Simulation summary

We ran HSE06 hybrid DFT on KTmZrSe4 (P2/c) (remark: 4f levels left out) and found that its computed least direct gap is 1.86 eV. We ran HSE06 hybrid DFT on triclinic Al16O23 (P1) and found that its computed least direct gap is 4.40 eV. We ran HSE06 hybrid DFT on chalcopyrite BeGeAs2 and found that its computed least direct gap is 1.69 eV, its computed band gap with spin-orbit coupling is 1.17 eV, its density is 4.87 g/cm³ and its energy above competing phases is -63 meV/atom. We ran HSE06 hybrid DFT on monoclinic LiSiSe2 (P2/m) and found that its computed least direct gap is 2.04 eV and its computed band gap with spin-orbit coupling is 1.98 eV. We ran HSE06 hybrid DFT on orthorhombic AgAlSnSe4 (Imma) and found that its computed least direct gap is 0.79 eV, its density is 5.62 g/cm³ and its energy above competing phases is 35 meV/atom. When triclinic GaC2H6TeCl (P1) is calculated with HSE06 hybrid DFT, the computed least direct gap is 3.04 eV. We ran HSE06 hybrid DFT on Rb2PaTaO6 (Imma) and found that its computed least direct gap is 4.38 eV and its computed band gap with spin-orbit coupling is 4.03 eV. When orthorhombic CrPO4 (Pnma) is calculated with HSE06 hybrid DFT, the computed least direct gap is 4.49 eV. When Li5InTe3 (Cmcm) is calculated with HSE06 hybrid DFT, the computed least direct gap is 0.58 eV and the computed band gap with spin-orbit coupling is 0.56 eV. We ran HSE06 hybrid DFT on trigonal Mg2CdO3 (P-3m1) and found that its computed least direct gap is 3.83 eV. We ran HSE06 hybrid DFT on orthorhombic Sr4Sb2O (Pnma) and found that its computed least direct gap is 1.71 eV. We ran HSEsol on tetragonal K3SiH3S2 (I4cm) and found that its computed least direct gap is 4.34 eV, its density is 1.77 g/cm³ and its energy above competing phases is 58 meV/atom.